Calculated properties

| Compound | System | Theory | Remark | Calculated VBM–CBM gap (counting any defect levels) [eV] |
|---|---|---|---|---|
| Al₀.₆₇Sc₀.₃₃N (wurtzite), B content 8.33% of cation sites | fully relaxed Al₂₈Sc₁₆B₄N₄₈ supercell, one special quasi-random structure | r2SCAN+rVV10 | the same calculation in HSE06 missed its lab check | 2.78 |